Calculated properties

AgP2VSe6 (C2), sheet, 1 layer by HSE03 (remark: doubtful: the cells may differ in a second way, such as a distortion that only some of them made, so their differences needn't come from the stated change) → calculated energy gap 1.33 eV